Computed values

formula, space group, theory, bulk modulus [GPa]
HfZrBiAs, "P6̄m2, No. 187", r2SCAN, 110